- monoclinic HfO2 (space group P21/c), F on O's site next to F on O's site, charge -1, spin 1/2, on the O site with 3 Hf at a mean 2.08 Å and the O site with 3 Hf at a mean 2.08 Å, about C1 symmetry, nucleus: O with 3 Hf at 2.02 to 2.09 Å, 3.64 Å from the atom with the most spin: PBEsol on HSE06 geometries ¹⁷O isotropic hyperfine coupling constant -9.68 MHz, oxygen-17 anisotropic hyperfine constant b, defined by A∥ = a + 2b -4.36 MHz, electric quadrupole interaction constant eQV_zz/h of O-17 0.65 MHz, Voronoi spin population of the atom 0.058 electrons
- sinoite (Si<sub>2</sub>N<sub>2</sub>O), V<sub>Si</sub>-V<sub>O</sub> pair, charge 0, spin 1, about C1 symmetry, nucleus: O with 2 Si at 1.61 to 1.64 Å, 5.21 Å from the atom with the most spin: hybrid DFT (HSE06) (remark: the ground state is unsure) ¹⁷O isotropic hyperfine coupling constant -2.17 MHz, oxygen-17 anisotropic hyperfine constant b, defined by A∥ = a + 2b -1.14 MHz, electric quadrupole interaction constant eQV_zz/h of O-17 -5.34 MHz, η<sub>Q</sub> 0.08, Voronoi spin population of the atom 0.011 electrons, s-projected spin magnetization within the atom's PAW sphere 0.001 electrons